First-principles data

Q: What does r2SCAN+rVV10 give for a shorted capacitor of polar (Pca21) Hf0.5Zr0.5O2 (001) between Mo(110) electrodes (8 cation planes thick, ordered alloy, bcc Mo strained to fit the film, abrupt single-domain model, polarization counted from cubic fluorite, with 1/2 O removed and 1/2 N added for each outermost cation at its top interface, polarized toward the top interface, at the interface that the polarization points away from) (remark: not checked against measurements)?
A: The areal density of Zr(film)–Mo(electrode) contacts is 13.9 per nm², the smallest interatomic separation between film-side Zr and electrode-side Mo is 2.94 angstrom and the mean contact distance d(Zr_film–Mo_electrode) is 3.41 angstrom.